Computed values

DFT (PBE) gives CoNi2Si6(100) surface [Immm] (3.8 Å film) a work function of 4.63 eV.
rVV10 predicts that the (110) surface of L10 NiFe [P4/mmm] (10.5 Å film) (remark: doubtful: it includes the strain energy of another functional's geometry) has a surface energy of 2.59 J/m2.